compound & system & method & remark & result \\
\hline
glassy InGaZnO4 & Ga atom (bonded to 4 O at 1.82 to 1.86 Å), defect-free, quenched sample 4 & r2SCAN meta-GGA & such values missed their lab check; a learned potential made the glass & quadrupole interaction constant C_Q of the ⁷¹Ga nucleus -11.7 MHz; electric-field-gradient (EFG) asymmetry η 0.42 \\
amorphous In-Ga-Zn-O (In:Ga:Zn = 1:3:2) & Ga atom (with a share of the trapped electrons; neighbours O at 1.87, 1.88 and 1.97 Å; nearest metal Ga at 2.47 Å; 1.71 Å from the defect) at an O vacancy (charge 0; the missing O was bonded to 3 Ga; nearest metals Ga at 1.4 Å, Ga at 1.7 Å, Ga at 2.1 Å, Ga at 3.5 Å and Ga at 3.5 Å) & r2SCAN meta-GGA & such values missed their lab check; a learned potential made the glass; the sign means little, as η is near 1 & quadrupole interaction constant C_Q of the ⁷¹Ga nucleus -24.7 MHz; electric-field-gradient (EFG) asymmetry η 0.97 \\
a-InGaO (In:Ga = 3:1) & Ga atom (bonded to 5 O at 1.87 to 2.02 Å), defect-free, quenched sample 1 & HSE06 on r²SCAN geometries & such values missed their lab check; a learned potential made the glass & quadrupole interaction constant C_Q of the ⁷¹Ga nucleus 17.0 MHz \\
amorphous In-Ga-Zn-O (In:Ga:Zn = 2:2:1) & Ga atom (bonded to 4 O at 1.80 to 1.93 Å), defect-free, quenched sample 4 & r²SCAN with semicore states & such values missed their lab check; a learned potential made the glass & quadrupole interaction constant C_Q of the ⁷¹Ga nucleus 26.3 MHz \\